Simulation summary

Compound	Symmetry	Case	Method	Remark	Calculated electronic band gap [eV]	measured
double perovskite strontium aluminum tantalate	-	+1% [110] uniaxial strain	TASK	-	4.68	-
Y3ScGa2Se6	Cm, #8	-	r2SCAN	-	0.00	-
PF4	P1, #1	at the lattice parameters of AsF4	rev-vdW-DF2	-	5.22	-
PbGeSi4N8	I-4, #82	-	v2-sregTM	-	2.19	-
InGa5P2Sb4	P3m1, #156	under 2 GPa	WC	-	0.00	-
Mg2HgZnS4	Cm, #8	biaxial ε_∥ = -3%, (010) plane	r2SCAN	-	1.87	-
Hf2TiS4Se2	P3m1, #156	-	HSE06+D3	-	0.73	-
Ca2CuGe2	C2/m, #12	+1% [100] uniaxial strain	r2SCAN	-	0.00	-
Ni4Se	P-42_1c, #114	-	PBEsol+DMFT	-	0.00	-
CH3F2NOS	P-1, #2	biaxial ε_∥ = +1%, (100) plane	HISS	-	7.89	-
Au2CdGeS3Se	Cm, #8	-	HSEsol	-	0.99	-
cubic TiS2	Fd-3m	-0.8% uniaxial strain along [001]	ωB97X	-	4.23	unstrained TiS2 (1T, P-3m1): band gap 0.17 eV
Ba3SrCu4O8	Cm, #8	biaxial ε_∥ = +3%, (010) plane	sX-LDA	-	0.00	-
MgV2O4	Cmcm, #63	ferromagnetically ordered	HSE12s	doubtful	2.72	-
NaLi2Rh3S6	R-3, #148	+1.6% [0001] uniaxial strain, lateral dimensions fixed	HSE06	-	2.13	-
GaAl5P4As2	Cm, #8	-	GW (G₀W₀@PBE)	-	2.32	-